compound	space group	system	theory	result
HfZrCTe	No. 164	(112̄0) face, thickness t = 3.5 Å	r2SCAN	calculated energy band gap 0.00 eV
RbLiCd3O4	Cm	(010) surface, 7.3 Å film	r2SCAN	EA 3.37 eV